Calculated properties

amorphous SiO2/largely crystalline HfO2 with a layer of In-Ca oxide containing 75% In and 25% Ca / r²SCAN (remark: a learned potential made the glass) / V_th shift -0.485 V / thickness increase 2.266 Å / E_form per cation w.r.t. crystalline oxide 0.084 eV
a-SiO2/largely crystalline HfO2 with a dipole layer of mixed oxide, 50% Pa plus 50% Ti, dosed at 3.6×10¹⁴ cations cm⁻² / r²SCAN (remark: a learned potential made the glass; this method failed its lab check) / V_th shift -0.113 V / thickness increase 1.477 Å / E_form per cation w.r.t. crystalline oxide 0.166 eV